Calculated properties

We ran r²SCAN on Ca4Pt7Ga6 [Im-3m] and found that its density is 10.59 g/cm³, its cohesive energy is 4.78 eV/atom and its states at Fermi level is 0.279 per eV per atom.